First-principles data

Within N12-SX, an atomically thin sheet of simple hexagonal graphite (carbon) (1 layer) is found to have a calculated band gap of 0.00 eV. In experiments on C (graphene, P6/mmm), the band gap is 0.26 eV (monolayer, film, epitaxial graphene on SiC, substrate-induced gap). The (110) facet of monoclinic iron(II) fluoride (FeF2) (#12) (12.0 Å film) was studied in HISS (remark: not the ground state), where its calculated band gap equals 4.47 eV. The (010) facet of orthorhombic WIrCo2 (#63) (8.9 Å film) was studied in DFT (PBEsol), where its calculated band gap equals 0.00 eV. monoclinic Na2Ge2BiSbTe6 (#8) was studied in HSE06 hybrid DFT, where its calculated band gap equals 1.21 eV. Within rev-vdW-DF2, the (110) facet of cubic ZrRuRhGa (#216) (8.8 Å film) is found to have a calculated band gap of 0.00 eV. Within r2SCAN+rVV10+SOC, the (010) surface of Hf6CN5 (Cmmm) (20.4 Å film) is found to have a calculated band gap of 0.00 eV. Within GW (G₀W₀@r2SCAN), monoclinic HfVSnS6 (#8) (remark: doubtful) is found to have a calculated band gap of 0.54 eV. Within DFT (PBEsol), a thin (110)-oriented layer of RuCo2Al (about 8 Å thick, with Ti for the outermost Al) is found to have a calculated band gap of 0.00 eV. Within HISS+SOC, a (010) film of TaWMo2 (about 9 Å thick (on the ordered crystal's own axes)) is found to have a calculated band gap of 0.00 eV. The (101) facet of tetragonal WCo3Al2 (#123) (5.3 Å film) was studied in optB88-vdW, where its calculated band gap equals 0.00 eV. Within HSE06+D3, monoclinic ZrSnSSe3 (#6) is found to have a calculated band gap of 1.33 eV. Within DSH, orthorhombic Rb2TeSe2 (#36) is found to have a calculated band gap of 1.78 eV. The (110) facet of tetragonal Ag5Al2 (#139) (8.7 Å film) was studied in r2SCAN meta-GGA, where its calculated band gap equals 0.00 eV. The (11-20) facet of rhombohedral LuBiO2 (#166) (5.1 Å film) was studied in HSE06 hybrid DFT (remark: doubtful), where its calculated band gap equals 0.22 eV. Within HSE06 hybrid DFT, monoclinic Cs3KLi2Sb2 (#6) is found to have a calculated band gap of 1.41 eV. Within HSE06 hybrid DFT, rhombohedral HfNiSi (#166) is found to have a calculated band gap of 0.34 eV. Within HSE06 hybrid DFT, the (100) facet of tetragonal Ta7Nb (#139) (7.0 Å film) is found to have a calculated band gap of 0.00 eV. The (110) facet of orthorhombic La2RhPdGe4 (#38) (7.7 Å film) was studied in HSE06 hybrid DFT, where its calculated band gap equals 0.00 eV. monoclinic SrPb2Sn3Se9 (#5) was studied in r2SCAN meta-GGA, where its calculated band gap equals 0.00 eV. orthorhombic RuIrCo2Zn12 (#42) was studied in HSE06 hybrid DFT, where its calculated band gap equals 0.00 eV. The (010) facet of monoclinic ScBi3Se6 (#11) (6.0 Å film) was studied in HISS+SOC, where its calculated band gap equals 1.27 eV. The (10-10) facet of hexagonal Sc2TiZn6 (#191) (12.8 Å film) was studied in HSE06 hybrid DFT, where its calculated band gap equals 0.00 eV. tetragonal Sr2Sb2Te (#139) was studied in MS0, where its calculated band gap equals 0.00 eV. Within DFT (PBEsol), a thin (100)-oriented layer of CeCoGe3 (about 11 Å thick, with Y for the outermost Ce) is found to have a calculated band gap of 0.00 eV. C15 LaIr2 was studied in rMS-RPBEl, where its calculated band gap equals 0.00 eV. When it is measured, the band gap is 0 eV (a metal, no gap). The (001) facet of monoclinic VMo4 (#12) (5.3 Å film) was studied in HSE03, where its calculated band gap equals 0.00 eV. Within HSE06 hybrid DFT, the (100) facet of monoclinic Cd6SSe4Te (#5) (19.4 Å film) is found to have a calculated band gap of 1.84 eV. An atomically thin sheet of rhombohedral CaTlTeI (#160) (3 layers) was studied in r2SCAN+rVV10, where its calculated band gap equals 0.00 eV. The (11-20) surface of In2Al2AsSb3 (P3m1) (4.4 Å film) was studied in EV93, where its calculated band gap equals 1.73 eV. orthorhombic Mg7ZnSeTe7 (#25) was studied in HSE06 hybrid DFT, where its calculated band gap equals 2.67 eV. Within HISS, the (10-10) surface of AlSiO3 (P-31m) (16.4 Å film) is found to have a calculated band gap of 5.76 eV. MgCd2HgTe4 (R3m) was studied in HSE06 hybrid DFT, where its calculated band gap equals 1.08 eV.